- CdSbO2F (No. 11), -0.5% (100) biaxial strain: r2SCAN+D3(BJ) atomic volume 15 Å3/atom
- Ag2ZnSnS4 (silver zinc tin sulfide) (No. 82): DFT-r2SCAN lowest q = 0 optical phonon frequency ν_opt (minus sign if imaginary) 32.26 1/cm, average lattice thermal conductivity at 300 K 1.024 W/m-K, phonon thermal conductivity κph in the plane normal to c at 300 K 1.040 W/m-K, lattice thermal conductivity in the c direction at 300 K 0.993 W/m-K, direction-averaged lattice contribution to the thermal conductivity at 300 K with every element isotopically pure 1.027 W/m-K
- Ba2LiO3 (No. 71): GAM atomic volume 18 Å3/atom
- VFeRhPt (Pmmm), -0.5% uniaxial strain along [001]: optB88-vdW (remark: doubtful) net spin moment 0.4 Bohr magnetons per atom